Crystal & Case & Functional & Remark & Result \\
\hline
amorphous WO$_{3}$ slab with a surface OH density of 4.1 per nm², modeling the native oxide on tungsten & reaction O-[C6H11]* + HfCl4 → O-HfCl3* + [C6H11]Cl at a full inhibitor layer of 3-hexyne (bound by hexyne + H* → C6H11*; 2.7 per nm²), supercell area 1.46 nm², p$_{gas}$ = 10 Pa & transition-state theory on HSE06-D3(BJ)//r²SCAN+rVV10 & not checked against measurements; from a constrained structure, not a true saddle; one patch of a glass that a learned potential made; with estimated vibrations & log10 of the rate constant of the reaction from the adsorbed state in s⁻¹ (250 °C) -7.0 \\
a-HfO$_{2}$ slab with 6.7 surface OH per nm² & reaction O-H* + HfCpCl3 → O-Hf(C5H5)Cl2* + HCl (HfCpCl3 = trichloro(cyclopentadienyl)hafnium) at a full inhibitor layer of aniline (bound by aniline + OH* → C6H6N* + H2O; 4.2 per nm²), less one molecule per cell,, 1.19 nm² supercell & ωB97M-V//r²SCAN+rVV10 & not checked against measurements; from a constrained structure, not a true saddle; one patch of a glass that a learned potential made; the true top may be higher & transition-state energy (relative to the separated reactants) 0.11 eV; activation barrier (from the adsorbed state) 1.06 eV; shift of the transition-state energy by the inhibitor (inhibited less uninhibited surface, each at its best site) 1.28 eV \\
bare (100) face of TiN & reaction [C3H7O]* + MoO2Cl2 → Cl* + [C3H7O]MoO2Cl at a full inhibitor layer of isopropanol (bound by iPrOH → C3H7O* + ½ H2; 5.0 per nm²), 1.78 nm² supercell & r²SCAN+rVV10 & not checked against measurements & reaction energy (from the separated reactants to the separated products) 0.20 eV \\
bare noncrystalline Al$_{2}$O$_{3}$ & reaction Ru(tmm)(CO)3 → Ru(tmm)(CO)2* + CO (Ru(tmm)(CO)3 = tricarbonyl(trimethylenemethane)ruthenium), 1.11 nm² supercell & rev-vdW-DF2//r²SCAN+rVV10 & this method missed its lab check on desorption; one patch of a glass that a learned potential made & desorption energy of the gaseous product 0.18 eV \\
a-SiO$_{2}$ slab with 4.1 surface OH per nm² & reaction O-H* + RuO4 → O-RuO3(OH)* at a full inhibitor layer of (dimethylamino)dimethyl(octyl)silane (bound by SiMe2(nOct)(NMe2) + H* → SiC10H23* + C2H7N; 2.8 per nm²), 1.45 nm² supercell & rev-vdW-DF2//r²SCAN+rVV10 & not checked against measurements; an unconfirmed saddle; one patch of a glass that a learned potential made; the slab has a lower form & transition-state energy (relative to the separated reactants) 1.50 eV; activation barrier (from the adsorbed state) 1.98 eV; shift of the transition-state energy by the inhibitor (inhibited less uninhibited surface, each at its best site) 0.79 eV \\
amorphous MoO$_{3}$ slab with a surface OH density of 4.1 per nm², modeling the native oxide on molybdenum & reaction O-[C4H12NSi]* + MoO2Cl2 → O-MoOCl2(O[C4H12NSi])* at a full inhibitor layer of bis(dimethylamino)dimethylsilane (bound by SiMe2(NMe2)2 + H* → SiC4H12N* + C2H7N; 2.0 per nm²), 1.46 nm² supercell & rev-vdW-DF2//r²SCAN+rVV10 & not checked against measurements; one patch of a glass that a learned potential made & transition-state energy (relative to the separated reactants) 0.97 eV; activation barrier (from the adsorbed state) 1.59 eV; reaction energy (from the separated reactants to the adsorbed products) -0.41 eV \\
disordered RuO$_{2}$/Ru(0001) with 3.8 OH nm⁻², a stand-in for ruthenium's native oxide & MoCl5 adsorbed on a full inhibitor layer of acetylacetone (enol) (bound by Hacac + OH* → C5H7O2* + H2O; 2.5 per nm²), less one molecule per cell,, 1.57 nm² supercell & transition-state theory on r²SCAN+rVV10 & not checked against measurements; one patch of a glass that a learned potential made; with estimated vibrations & Arrhenius activation energy of molecular desorption (400 °C) 2.12 eV; log10 of the prefactor of molecular desorption in s⁻¹ (400 °C) 19.0; log10 of the rate constant of molecular desorption in s⁻¹ (250 °C) -1.5; log10 of the rate constant of molecular desorption in s⁻¹ (400 °C) 3.1; log10 of the rate constant of molecular desorption in s⁻¹ (550 °C) 6.0 \\
(2×1) oxygen-covered Mo(110) surface (½ ML in threefold sites) & reaction [C4H9S]* + MoO2Cl2 → Cl* + [C4H9S]MoO2Cl at a full inhibitor layer of butanethiol (bound by BuSH → C4H9S* + ½ H2; 5.0 per nm²), less one molecule per cell,, supercell area 1.82 nm², p$_{gas}$ = 10 Pa & transition-state theory on rev-vdW-DF2//r²SCAN+rVV10 & not checked against measurements; from a constrained structure, not a true saddle; the products lie above the transition state; the reference layer relaxed to a lower form; the top may be a constrained point on the way into the layer; with estimated vibrations & Arrhenius activation energy of the reaction from the adsorbed state (400 °C) 0.19 eV; log10 of the rate constant of the reaction from the adsorbed state in s⁻¹ (400 °C) 10.4; log10 of the reverse rate constant in s⁻¹ (400 °C) 11.0; log10 of the reaction probability per collision (400 °C) -4.7 \\
bare W(110) slab & H2 adsorbed on a full inhibitor layer of 2,2,6,6-tetramethyl-3,5-heptanedione (enol) (bound by Hthd → C11H19O2* + ½ H2; 1.3 per nm²), 1.48 nm² supercell & optB88-vdW//r²SCAN+rVV10 & r2SCAN+rVV10 missed its lab check on layers' densities and losses & molecular adsorption energy (negative if bound) -0.13 eV \\
bare Cu(111) slab & bis(ethylcyclopentadienyl)ruthenium adsorbed on a full inhibitor layer of octylphosphonic acid (bound by OctPO3H2 → PC8H18O3* + ½ H2; 5.4 per nm²), less one molecule per cell,, 1.48 nm² supercell & r²SCAN+rVV10 & not checked against measurements; the reference layer relaxed to a lower form & molecular adsorption energy (negative if bound) -0.51 eV \\
bare Ru(0001) & reaction [C8H17S]* + Ru(EtCp)2 → EtCp* + [C8H17S]Ru(EtCp) (Ru(EtCp)2 = bis(ethylcyclopentadienyl)ruthenium) at a full inhibitor layer of 1-octanethiol (bound by OctSH → C8H17S* + ½ H2; 5.7 per nm²), 1.57 nm² cell, gas at 10 Pa & transition-state theory on optB88-vdW//r²SCAN+rVV10 & not checked against measurements; an inhibitor lifts off the surface, over an unknown barrier; from a constrained structure, not a true saddle; the final products' energy is unknown; with estimated vibrations & log10 of the net rate per site in s⁻¹, ignoring competing reactions (150 °C) -89.1; log10 of the net rate per site in s⁻¹, ignoring competing reactions (250 °C) -72.4; log10 of the net rate per site in s⁻¹, ignoring competing reactions (350 °C) -61.0 \\
θ-phase TaN(0001) capped by one monolayer of NH in the next N positions & reaction N-H* + Hf(NMe2)4 → N-Hf(NMe2)3* + HNMe2 (Hf(NMe2)4 = tetrakis(dimethylamido)hafnium), 0.89 nm² supercell & r²SCAN+rVV10 & crowded by its periodic images; its electronic state is in doubt & H-N distance at the transition state (a bond that the reaction forms) 1.45 Å; Hf-N distance at the transition state (a bond that the reaction forms) 2.62 Å; N-H distance at the transition state (a bond that the reaction breaks) 1.18 Å; Hf-N distance at the transition state (a bond that the reaction breaks) 2.33 Å; lower bound on the transition state's imaginary frequency 579 cm-1; zero-point correction to the transition-state energy (relative to the separated reactants) -0.01 eV \\
β-Si3N4(0001) with 6.0 OH and 6.0 NH per nm², carrying the product of O-H* + Ru(EtCp)(dmpd) → O-Ru(EtCp)* + Hdmpd & reaction Ru(EtCp)* + H2 → RuH* + EtCpH, 1.50 nm² supercell & HSE06-D3(BJ)//r²SCAN+rVV10 & not checked against measurements; a structure isn't fully relaxed; the reference surface relaxed to a lower form; the slab has a lower form & reaction energy (from the separated reactants to the separated products) 3.40 eV; desorption energy of the gaseous product 3.24 eV \\
NH$_{2}$/H-terminated Si(100)-(2×1) (one of each per dimer, all NH$_{2}$ on the same side of the dimer row) & reaction N-H* + Ru(dmbd)(CO)3 → N-Ru(CO)3(dmbd·H)* (Ru(dmbd)(CO)3 = tricarbonyl(2,3-dimethylbutadiene)ruthenium), supercell area 1.18 nm², p$_{gas}$ = 10 Pa & transition-state theory on HSE06-D3(BJ)//r²SCAN+rVV10 & r2SCAN+rVV10 missed its lab check on sticking probabilities; a lower path may exist; with estimated vibrations & log10 of the rate constant of the reaction from the adsorbed state in s⁻¹ (250 °C) -3.0 \\
Si$_{0.5}$Ge$_{0.5}$(100) with OH on each dimer's Si and H on its Ge, on alternate sides of the row & tricarbonyl(trimethylenemethane)ruthenium adsorbed, 1.22 nm² supercell & ωB97M-V//r²SCAN+rVV10 & not checked against measurements; one random arrangement of the alloy & molecular adsorption energy (negative if bound) -0.61 eV \\
wurtzite CoO(0001) with 5.7 bridging OH per nm² (a model of cobalt's native oxide) & bis(dimethylamino)dimethylsilane adsorbed, 1.40 nm² cell & transition-state theory on r²SCAN+rVV10 & not checked against measurements; includes a rearrangement of the surface & Arrhenius activation energy of molecular desorption (250 °C) 1.00 eV; log10 of the prefactor of molecular desorption in s⁻¹ (250 °C) 21.9; log10 of the rate constant of molecular desorption in s⁻¹ (150 °C) 9.9; log10 of the rate constant of molecular desorption in s⁻¹ (250 °C) 12.2 \\